| Crystal | Space group | Case | Functional | Result |
|---|---|---|---|---|
| FeAlF5 | #71 | (100)-oriented surface, 7.2 Å film | vdW-DF-C09 | largest spin moment on one atom 3.670 μB |
| w-BN | #186 | (11-20)-oriented surface, 5.1 Å film | r²SCAN | ionization potential 6.8 eV |